Simulation summary

Within TASK, O_i point defect near the interface of a-ZrO<sub>2</sub> on a-Al<sub>2</sub>O<sub>3</sub> (5.5 Å into the amorphous Al2O3 from interface 1, bonded to 2 Al + 1 O at charge 0, bonded to 4 Al at charge -2) (remark: one site in one model; a metastable level in HSE06; includes a wider rearrangement of the stack; the same calculation in HSE06 missed its lab check) is found to have a transition level above valence band of amorphous ZrO2 (-1/-2) of 1.22 eV.
Within HISS, V_O with added H near the a-ZrO<sub>2</sub>/a-SiO<sub>2</sub> interface (0.3 Å into the amorphous ZrO2 from interface 1) (remark: one site in one model; a metastable level in HSE06; the passivant doesn't stay bonded at the defect; includes a wider rearrangement of the stack; the same calculation in HSE06 missed its lab check) is found to have a transition level above valence band of amorphous ZrO2 (+2/+1) of 1.27 eV.